First-principles data

Q: What does GGA-PBEsol give for LaLuNb2O8 (space group I-4)?
A: The cell volume per atom is 12.7 Å^3/atom.

Task: estimate the HSE06+D3(BJ) result for 1T-NbSe2 (space group P-3m1) (at 8 GPa).
Answer: min. optical phonon freq. at Γ (imag. as negative) 174.3 1/cm

Task: estimate the GGA-PBEsol result for HfNbN2 (space group P-3m1) (on the lattice of HfZrN2).
Answer: electronic density of states near the Fermi level (within about 0.2 eV) 0.257 states/eV per atom

Q: What does SevenNet-l3i5 (machine-learned potential) give for Mg2IrAl3 (space group R-3m) (remark: without LO-TO splitting)?
A: The highest phonon wavenumber at q = 0 (without LO–TO splitting) is 455 1/cm.

Q: What does GGA-PBEsol give for Na2TlPS4 (space group I-42m)?
A: The electron effective mass is 1.17 m0.

Task: estimate the optB88-vdW result for Cs2NaCaF6 (space group Fm-3m) (at 6 GPa).
Answer: min. optical phonon freq. at Γ (imag. as negative) 50.38 1/cm

Task: estimate the MACE-MPA-0 (machine-learned potential) result for Li2Mg2TlGaO6 (space group C2).
Answer: cell volume per atom 10.3 Å^3/atom

Q: What does PET-OMat-S (machine-learned potential) give for MoFeIr2 (space group I-4m2)?
A: The formation energy per atom is -0.16 eV per atom.

Q: What does rVV10 give for NaCdPO4 (space group I-4) (+1.5% biaxial strain in the (100) plane)?
A: The computed smallest valence-to-conduction band gap at the same k-point is 3.365 eV.

Task: estimate the r²SCAN result for Nb3Au2 (space group I4/mmm) (-2.4% biaxial strain in the (001) plane) (remark: without LO-TO splitting).
Answer: highest phonon wavenumber at q = 0 (without LO–TO splitting) 251 1/cm

Q: What does PET-MAD-S 1.6+D3(BJ) (machine-learned potential) give for KRbMg3GeP4 (space group P2) (+2.4% uniaxial strain along [001])?
A: The E_strained − E_unstrained is 1.414 meV atom⁻¹ and the axial stress under uniaxial loading (tensile positive) is 0.748 GPa.

Q: What does rVV10 give for Sn3ZnO4 (space group Amm2) (-3% biaxial strain in the (001) plane, other dimensions held) (remark: without LO-TO splitting)?
A: The highest phonon wavenumber at q = 0 (without LO–TO splitting) is 526 1/cm.

Task: estimate the mBJ result for SrMg2S3 (space group P-3m1).
Answer: electron effective mass 0.55 m0

Task: estimate the LAK result for ordered CsK0.5Rb0.5PtC2 (space group Cm) (remark: doubtful).
Answer: electron effective mass 0.38 m0

Q: What does r²SCAN give for ordered CaS0.5Te0.5 (space group R3m)?
A: The crystallographic density Dx is 2.676 g/cm³, the average nearest-neighbor distance is 2.814 angstrom, the lattice parameter along the a axis is 4.677 angstrom, the unit cell dimension c is 23.57 angstrom and the mean distance between the calcium site and the 4 closest atoms is 2.900 angstrom.

Task: estimate the GGA-PBEsol result for Sr2Y2CuAgSe6 (space group Amm2) (remark: without LO-TO splitting).
Answer: highest phonon wavenumber at q = 0 (without LO–TO splitting) 199 1/cm

Task: estimate the r2SCAN+D3(BJ)-ATM result for ordered MgGe0.5Si0.5Sb2 (space group I-4) (remark: without LO-TO splitting).
Answer: highest phonon wavenumber at q = 0 (without LO–TO splitting) 336 1/cm

Task: estimate the r²SCAN result for Sc2Cd (space group Cmcm) (on the lattice of Sc2Zn).
Answer: min. optical phonon freq. at Γ (imag. as negative) 36.34 1/cm

Q: What does rVV10 give for AuBr3 (space group P-1) (at 1.5 GPa)?
A: The min. optical phonon freq. at Γ (imag. as negative) is 47.61 1/cm.

Task: estimate the LDA result for Ga4PN3 (space group Cm).
Answer: mixing enthalpy with respect to P63mc GaN and P63mc GaP 214.8 meV atom⁻¹

Q: What does GGA-PBEsol give for ordered Ba0.5Ca0.5Mg2SbBi (space group Cm) (remark: doubtful)?
A: The static dielectric constant ε0 is 18.9.

Task: estimate the PET-OMAD-S (machine-learned potential) result for CsScSe2 (space group P-3m1) (remark: without LO-TO splitting).
Answer: highest phonon wavenumber at q = 0 (without LO–TO splitting) 272 1/cm

Q: What does vdW-DF-cx give for LuCuSn (space group P63/mmc)?
A: The electronic density of states near the Fermi level (within about 0.2 eV) is 0.346 states/eV per atom.

Task: estimate the HISS result for MgCu2Ga (space group P4/mmm) (+1.2% shear strain between [100] and [001]).
Answer: computed energy gap 0.00 eV

Experiment gives unstrained BeSe (zincblende, F-43m) a smallest direct gap of 5.5 eV (direct gap at zone centre).
Task: estimate the HSE result for BeSe (space group P4_2/mnm) (-1% uniaxial strain along [001]).
Answer: computed smallest valence-to-conduction band gap at the same k-point 4.425 eV, E_strained − E_unstrained 0.845 meV atom⁻¹ and axial stress under uniaxial loading (tensile positive) -1.473 GPa

Task: estimate the GGA-PBEsol result for InAlPAs (space group P3m1).
Answer: cell volume per atom 24.1 Å^3/atom

Q: What does r²SCAN give for Ta2CuCS2 (space group P3m1)?
A: The ρλ product along [001] is 125.6 10⁻¹⁶ Ω m².

Q: What does HSE give for TaPt8 (space group I4/mmm) (+1.6% uniaxial strain along [100])?
A: The cell volume per atom is 15.3 Å^3/atom.

Q: What does rev-vdW-DF2 give for In2CuAu (space group Amm2) (remark: doubtful)?
A: The average Fermi velocity is 10.02 10⁵ m/s.

Q: What does LDA give for CsIF6 (space group R-3)?
A: The computed smallest valence-to-conduction band gap at the same k-point is 4.052 eV.

Task: estimate the vdW-DF-cx result for NaCaLuF6 (space group P3).
Answer: cell volume per atom 12.0 Å^3/atom

Q: What does GGA-PBEsol give for VTi3 (space group Fm-3m) (remark: doubtful)?
A: The cell volume per atom is 15.8 Å^3/atom.